{"compound": "InGaZnO4 (R3m) with V on 11.1% of the Ga sites (1.4×10²¹ cm⁻³)", "system": "crystal with Ga and Zn in separate layers, periodic array of neutral dopants, at the undoped r2SCAN lattice, site symmetry m, no spin-orbit coupling", "method": "r²SCAN", "remark": "not checked against measurements; another form is close in energy, and other methods may prefer it", "mean energy of the majority-spin V d level in the conduction band relative to the VBM [eV]": 3.32, "onset of the majority-spin V d-derived states in the conduction band above the VBM [eV]": 3.14, "E_top − E_VBM of the majority-spin V d resonance in the conduction band [eV]": 3.39, "electron filling of the spin-majority V d-derived level in the conduction band [%]": 0.0, "V weight of the majority-spin V d level in the conduction band [%]": 76}